Simulation summary

Task: estimate the r2SCAN meta-GGA result for the point defect Sn(Al) in wurtzite AlN (in the q = +1 charge state) (remark: such values missed their lab check, which had only other elements).
Answer: average change in aluminum 2p binding energy from its perfect-crystal value for 3 atoms 3.1 Å from the defect center (initial-state approximation) 0.52 eV and average change in aluminum 2p binding energy from its perfect-crystal value for 7 atoms 3.2 Å from the defect center (initial-state approximation) 0.51 eV

Task: estimate the rev-vdW-DF2//r2SCAN+rVV10 result for the etch step (*Ge)2(*GeH)SiH + HF(g) → (*Ge)2SiHF + *GeH2 (HF breaking the Si-Ge dimer bond) on Si0.5Ge0.5(100) (2×1) reconstruction with one H on each atom of the dimers (initial bond lengths at one Si site: Si–H 1.49 Å, Si–Ge 2.38, 2.39, 2.44 Å, cell area 1.22 nm²) (remark: not checked against measurements; one random arrangement of the alloy).
Answer: ΔE_ads before reaction (negative if bound) -0.18 eV and ΔE_rxn (separated reactants → product) -1.03 eV

Q: What does CCSD(T)//ωB97X-D3(BJ) give for gaseous Nb(NtBu)H2 (name: (tert-butylimido)dihydridoniobium) (remark: not checked against measurements; a ground state's spin is unsure)?
A: The adiabatic ionization potential with rearrangement of the cation is 7.20 eV.

Task: estimate the optB88-vdW//rev-vdW-DF2 result for CuO(dmap) adsorbed on Cu(111) (dmap: 1-dimethylamino-2-propoxide) (remark: the same calculation in rev-vdW-DF2 missed its lab check).
Answer: formation energy (reference states: Cu(s), CH4(g), H2O(g), NH3(g), H2(g)) 4.34 eV

Task: estimate the r2SCAN meta-GGA result for the recoil ejection of OH from the surface of rearranged form of amorphous SiO2 with OH (whole OH group kicked along the outward surface normal, 1 O–Si bond to the surface, group's O atom 0.31 Å below the topmost atom, 1.45 nm² cell, 0 K) (remark: not checked against measurements; a learned potential made the glass).
Answer: frozen-geometry removal energy E_rem of neutral OH 6.06 eV

Task: estimate the LAK on r2SCAN geometries result for an O atom (bonded to 4 In at 2.17 to 2.24 Å) in amorphous In-Ga-Zn oxide (In:Ga:Zn = 2:1:1) (defect-free, quenched sample 3) (remark: such values missed their lab check; a learned potential made the glass).
Answer: ¹⁷O quadrupolar coupling constant C_Q 2.31 MHz

Task: estimate the r2SCAN+rVV10 result for pristine rutile SnO2(110) after adsorption of 1.6 HCl/nm² (1.29 nm² surface cell) (remark: sensitive to the slab's thickness).
Answer: average Bader charge on added H atoms coordinated to 1 O 0.63 e and mean H-O bond length for added hydrogen bonded to 1 O 0.972 Å

Q: What does rev-vdW-DF2 on r2SCAN+rVV10 geometries give for one H2 molecule in a-TiSi2O6 (energetically preferred site in one glass model, centered 3.09 Å from the nearest atom of the unperturbed network, closest approach H–O at 2.90 Å) (remark: not checked against measurements; a learned potential made the glass)?
A: The E_sol (vs. free gas, < 0 if bound) is -0.15 eV.

Task: estimate the HSE06 hybrid DFT result for the (W(In)–V(Zn)) defect complex in InGaZnO4 in P2/m, no. 10 (no cation disorder, lowest-energy defect geometry at each charge) (remark: not checked against measurements).
Answer: minimum principal component of the elastic dipole tensor, charge state +1, Fermi level at the valence band maximum (positive for expansion) -9.1 eV, middle eigenvalue of the elastic dipole tensor, charge state +1, EF at the valence band maximum (positive for lattice expansion) -1.6 eV and highest principal component of the elastic dipole tensor, P_max (charge state +1, Fermi level at the valence band maximum, positive for expansion of the host) 0.3 eV

Task: estimate the r2SCAN with HSE06 band edges result for the point defect Ir(Zr) in tetragonal ZrO2 (remark: a further charge may be stable).
Answer: q_max (stable charge states) 7 e and lowest charge state that is stable -3 e

Q: What does LAK on r2SCAN geometries give for InGaZnO4 (R3m) with Zr on 6.25% of the Zn sites (7.7×10²⁰ cm⁻³) (crystal with Ga and Zn in separate layers, periodic array of neutral dopants, at the undoped r2SCAN lattice, no spin-orbit coupling) (remark: the same calculation in HSE06 missed its lab check)?
A: The theoretical change in Eg with doping (host-like valence edge to host-like conduction edge) is 0.064 eV.

Q: What does PBE0-D3(BJ)//ωB97X-D3(BJ) give for the gas-phase dissociative electron attachment e⁻ + AlMe3(NCMe) → AlMe2(NCMe)⁻ + CH3 (NCMe: acetonitrile) (remark: not checked against measurements)?
A: The reaction threshold energy from thermochemistry at 0 K is 2.56 eV.

Q: What does HSE06 hybrid DFT give for the point defect H(i) in cubic BAs (most stable geometry for each charge state) (remark: not checked against measurements)?
A: The P_min (q = 0), lowest principal value of the elastic dipole tensor Pij (P > 0 for expansion) is 3.1 eV, the P2 (q = 0), elastic dipole tensor eigenvalue with P1 ≤ P2 ≤ P3 (positive for expansion) is 3.1 eV and the elastic dipole tensor, max. principal value (q = 0, > 0 for expansion) is 17.5 eV.

Q: What does LAK on r2SCAN geometries give for a Ga atom (neighbours O at 1.88, 1.89, 1.95, 1.98 and 2.04 Å; nearest metal Ga at 2.84 Å; 3.56 Å from the defect) at an O vacancy (charge +1; the missing O was bonded to 3 Ga; nearest metals Ga at 1.8 Å, Ga at 1.8 Å, Ga at 1.9 Å, Ga at 3.4 Å and Ga at 3.5 Å) in amorphous Ga2O3 (remark: a learned potential made the glass; this form is never the stable one in HSE06)?
A: The s-orbital spin population in the atom's PAW sphere is 0.002 electrons, the p-projected spin density integrated over the atomic PAW sphere is 0.002 electrons and the on-site d spin population (PAW sphere) is 0.001 electrons.

Q: What does ωB97M-V/SMD//B3LYP-D4 with 12 explicit outer waters give for C3H4O4 in an aqueous medium (singlet, protonated at carboxyl O ×2; ligand, in any protonation state: malonate)?
A: The mean net charge of the outer water shell from IAO population analysis is 0.10 e.

Task: estimate the HSE06 hybrid DFT result for the polar Pca2₁ phase of HfO2 with 6.25 cat.% Al and F on 3.12% of anion sites (zero stress, single Hf30Al2O62F2 SQS, single domain, axis 1 ∥ long axis, axis 3 ∥ P (fluorite reference)) (remark: not checked against measurements).
Answer: piezoelectric stress coefficient e33 -1.46 C m⁻², piezoelectric stress coefficient e31 -2.52 C m⁻², piezoelectric stress coefficient e32 -1.48 C m⁻², piezoelectric stress coefficient e15 -0.63 C m⁻² and piezoelectric stress coefficient e24 0.57 C m⁻²

Task: estimate the r2SCAN+rVV10 result for the reaction H2O(g) → OH* + H* (dissociative adsorption) at two neighbouring rebonded atoms at a step's foot (bare Si and bare Si) on rebonded SB steps on clean Si(001)-(2×1) (4.73 nm² surface cell) (remark: not checked against measurements; a structure isn't fully relaxed; the steps were kept buckled, though a level form with spins is lower in some methods).
Answer: reaction energy ΔE, separated reactants → product -2.91 eV

Q: What does DFT-LDA give for B-Gd co-doped wurtzite AlN with 8.33% B and 8.33% Gd on the cation sites (0 GPa, Al40B4Gd4N48 quasirandom supercell, single configuration)?
A: The c-axis longitudinal speed of sound under open-circuit conditions is 9.43 km/s.

Task: estimate the rev-vdW-DF2 result for the reaction NH3* + Cl* → NH2* + HCl* on Ni(111) (remark: not checked against measurements).
Answer: reaction energy at infinite separation of the adsorbed species 1.71 eV

Q: What does r2SCAN with HSE06 band edges give for interstitial Pd in B-Ta2O5 in C2/c (remark: a further charge may be stable; a lower state may be missing)?
A: The q_max (stable charge states) is 4 e and the lowest charge state that is stable is 0.00 e.

Task: estimate the harmonic transition-state theory on RPBE//rev-vdW-DF2 result for the reaction AlH(N(CH3)2)* → Al(N(CH3)2)* + H* on Al-terminated Al3Ta(110).
Answer: log10 kf(200 °C) in s⁻¹ 4.8, log10 kf(300 °C) in s⁻¹ 6.2 and log10 kf(400 °C) in s⁻¹ 7.2

Q: What does RPBE on rescaled r2SCAN geometries give for a freestanding 0.77 nm thick membrane with (100) surface orientation, made of NiSi in Pnma, no. 62 (12-atomic-layer slab, both surfaces Si-terminated, unrelaxed spacing of 0.87 Å to the subsurface Ni layer, T = 300 K, transport along [001]) (remark: not checked against measurements)?
A: The ballistic conductance divided by width (Gb/W) is 3.86 G₀/nm, the G_ballistic/A is 0.384 ×10¹⁵ S/m², the area-normalized ballistic conductance relative to bulk is 0.783 and the conductivity ratio σ/σ_bulk assuming equal, constant relaxation times is 0.286.

Task: estimate the B2GP-PLYP-D3(BJ)//ωB97X-D3(BJ) result for the gas-phase ion-pair formation e⁻ + SiH2Ph → SiH2⁻ + Ph⁺ + e⁻ (remark: not checked against measurements).
Answer: reaction threshold energy from thermochemistry at 0 K 10.48 eV

Q: What does RPBE give for a single C adatom on Ag(111) (remark: not checked against measurements)?
A: The adsorption energy relative to the free atom (negative = bound) is -2.917 eV.

Task: estimate the RPBE//rev-vdW-DF2 result for cyclo[CCH(O)CH2CHCHCH]* on Ru(10-11) (remark: the same calculation in rev-vdW-DF2 missed its lab check).
Answer: ΔEf (vs. H2O(g), CH4(g), H2(g)) 7.46 eV

Task: estimate the HSE06 on r2SCAN geometries result for an In atom (bonded to 5 O; 3.86 Å from the defect) at an O vacancy (charge +2; the missing O was bonded to 1 In, 1 Ga and 2 Zn; nearest metals Zn at 2.3 Å, Zn at 2.3 Å, Ga at 2.9 Å, Ga at 3.2 Å and In at 3.7 Å) in In-Ga-Zn oxide (amorphous, 4:2:3 metal atomic ratio) (remark: such values missed their lab check, which had only other elements; a learned potential made the glass; includes a lasting rearrangement of the glass).
Answer: ¹¹⁵In quadrupolar coupling constant C_Q 261 MHz

Q: What does r2SCAN meta-GGA give for interstitial H (charge +1) in In-Ga-Zn oxide (amorphous, 1:2:1 metal atomic ratio) (remark: not checked against measurements; a learned potential made the glass; without the cell's charged background, about 0.2 eV higher per unit of positive charge; with the core hole its sign may differ; some sites include a lasting rearrangement of the glass)?
A: The initial-state O 1s binding energy shift (averaged over non-hydroxyl O within 4 Å of the defect, relative to the same atoms in the defect-free structure, mean of 15 sites) is 0.08 eV, the ΔBE(O 1s) (initial state, with defect minus without for the same atoms, mean over non-OH O at r ≤ 4 Å from the defect, min over 15 sites) is -0.02 eV and the initial-state O 1s core-level shift (CLS) in binding energy, averaged over non-OH O within a 4 Å radius of the defect versus the same atoms in the pristine host, highest among 15 defect sites is 0.15 eV.

Task: estimate the LAK on r2SCAN geometries result for an O atom (bonded to 3 In and 1 Ga at 2.10 to 2.17 Å) in In-Ga-Zn oxide (amorphous, 10:1:1 metal atomic ratio) (non-defective cell, melt-quench realization 2) (remark: such values missed their lab check; a learned potential made the glass).
Answer: ¹⁷O quadrupolar coupling constant C_Q 2.05 MHz

Q: What does B2GP-PLYP-D3(BJ)//ωB97X-D3(BJ) give for gaseous C3H6 (name: propene)?
A: The vertical ionization energy is 9.84 eV and the AIE is 9.50 eV.

Task: estimate the HISS result for vacant N site near the junction of Si3N4 with the (001) surface of Si (distance to interface 1 = 2.4 Å, in a-Si3N4, Si coordination number 3) (remark: one site in one model; a metastable level in HSE06; the same calculation in HSE06 missed its lab check).
Answer: 0/-1 CTL with respect to the VBM of Si 0.48 eV

Q: What does PBE0-D3(BJ)//ωB97X-D3(BJ) give for the electron-attachment-induced fragmentation of vapor-phase CH3CF2 into CH3CF⁻ and neutral F (parent molecule: 1,1-difluoroethyl radical) (remark: not checked against measurements)?
A: The reaction threshold energy from thermochemistry at 0 K is 4.49 eV.

Task: estimate the transition-state theory on r2SCAN+rVV10 result for butanethiol adsorbed on bare (111) face of rhodium (0.99 nm² slab cell, gas phase at 10 Pa) (remark: r2SCAN+rVV10's magnetism here may be an artefact).
Answer: log10(equilibrium coverage) of the molecularly adsorbed species at 250 °C, as a fraction of sites and with reactions neglected 0.0